Cr at the (11-22)[1-100] symmetric tilt grain boundary in hcp Ru, one solute atom per 0.95 nm² by RPBE (remark: the same calculation in r2SCAN missed its lab check) -> segregation energy from a substitutional site in bulk Ru (negative if bound) (most stable site) 0.02 eV
Zn impurity at the Ru(0001)/Ti(0001) CSL interface, one solute per 1.01 nm² of interface, lattice-matched at 16:13 surface cells with a 13.9° twist, mismatch strain of 2.2% and 2.2% taken up by Ti by RPBE (remark: not checked against measurements; an idealized interface, with no sites tried inside the Ti) -> segregation energy from a substitutional site in bulk Ru (negative if bound) (most stable site) -0.51 eV
Mo at the coincidence interface of Ru(0001) with TiN(001), one solute atom per 1.01 nm², matched at 16:11 surface cells, rotated by 4.3°, TiN strained by 3.1% and -0.2% by r²SCAN (remark: not checked against measurements; an idealized interface, with no sites tried inside the TiN) -> segregation energy from a substitutional site in bulk Ru (negative if bound) (most stable site) -0.33 eV
Ti-doped Ru(0001)/bilayer graphene coincidence interface, substituting for Ru 3.3 Å from the interface plane, one solute atom per 0.82 nm², matched at 13:16 surface cells, rotated by 13.9°, graphene strained by -1% and -1% by r2SCAN+rVV10 (remark: not checked against measurements; an idealized interface, with no sites tried inside the graphene) -> segregation energy from a substitutional site in bulk Ru (negative if bound) -0.44 eV
interfacial Ge at coincident Ru(0001)/3C-SiC(111) (Si-terminated), areal solute density 1/0.76 nm⁻², commensurate 4:3 surface cells, θ = 30°, ε(SiC) = 1.4%, 1.4% by GGA-PBEsol (remark: not checked against measurements; an idealized interface, with no sites tried inside the SiC) -> segregation energy from a substitutional site in bulk Ru (negative if bound) (most stable site) -0.55 eV
V at the coincidence interface between Ru(0001) and β-Si3N4(0001), solute at an Ru site, 0.9 Å from the interface plane, 1.58 nm² of interface per solute atom, matching 25:3 surface unit cells, rotated 30°, Si3N4 at 2.6% and 2.6% strain by r²SCAN (remark: not checked against measurements; an idealized interface, with no sites tried inside the Si3N4) -> segregation energy from a substitutional site in bulk Ru (negative if bound) -0.56 eV
Zn at the coincidence interface of Ru(0001) with N-terminated WC-type TaN(0001), substituting on the most open Ru site, one solute atom per 1.01 nm², matched at 16:13 surface cells, rotated by 13.9°, TaN strained by 2.2% and 2.2% by r²SCAN (remark: not checked against measurements; an idealized interface, with no sites tried inside the TaN) -> segregation energy from a substitutional site in bulk Ru (negative if bound) -0.22 eV
Ni at the coincidence interface of Ru(0001) with O-terminated α-quartz SiO2(0001), most stable interstitial site, one solute atom per 0.82 nm², matched at 13:4 surface cells, rotated by 13.9°, SiO2 strained by -0.9% and -0.9% by r²SCAN (remark: not checked against measurements; an idealized interface, with no sites tried inside the SiO2) -> segregation energy from a substitutional site in bulk Ru (negative if bound) -0.81 eV